Computed values

When a C atom (bonded to 3 H and O; one of 3 alike) of intact adsorbed Si(nPr)(OMe)3 on SiO2 (amorphous, dried, strained and exposed Si, free OH: 1.4/nm²) (coverage = 0.69/nm2) is calculated with HSE06 ΔSCF on r²SCAN+rVV10 geometries (remark: its lab check passed, but had no case like this; one small patch, and a learned potential made the glass; the surface is metastable, as it has a lower form), the core-level C 1s binding energy (from the vacuum level of the adsorbate-free surface, calibrated to one measured line) is 292.90 eV.